{"compound": "Ga2NiS4", "space_group": "C2/m", "system": "neutral gallium interstitial, relative to the pure elements, supercell of 28 atoms", "method": "rev-vdW-DF2", "E_f [eV]": 0.6}